Computed values

Calculations on $\mathrm{F_{i}}$–$\mathrm{F_{i}}$ in InGaZnO$_{4}$ (indium gallium zinc oxide) (space group P2/m) (row-ordered Ga/Zn, charge state -2, at the O site coordinated by 2 Ga (1.90 Å) and 2 Zn (1.99–2.34 Å)) with r2SCAN meta-GGA (remark: such values missed their lab check) yield an initial-state shift in O 1s core-electron binding energy (ΔCEBE) from its perfect-crystal value, for a single atom 1.5 Å from the defect center of -2.10 eV, an initial-state shift in O 1s core-electron binding energy (ΔCEBE) from its perfect-crystal value, for a single atom 2.9 Å from the defect center of -0.66 eV, an initial-state shift in O 1s core-electron binding energy (ΔCEBE) from its perfect-crystal value, for a single atom 3.1 Å from the defect center of -1.17 eV, an initial-state ΔE$_{B}$(O 1s), defective minus perfect crystal, for a single atom 3.3 Å from the defect centre (lower signed value of 2 site types there) of -1.22 eV, an initial-state ΔE$_{B}$(O 1s) w.r.t. perfect crystal (one atom at r = 3.3 Å from defect center, higher-valued of 2 site types at this r) of -0.65 eV and an initial-state shift in O 1s core-electron binding energy (ΔCEBE) from its perfect-crystal value, for a single atom 3.4 Å from the defect center of -0.80 eV.